Formula  Space group  Theory  Remark  Mixing energy relative to CaMg3Bi2N6 and CaZn3Bi2N6 in the P1 structure [meV per atom]
Bi2Zn2MgCaN6  P1  HSE06 hybrid DFT  doubtful: it includes the strain energy of another functional's geometry  -2.431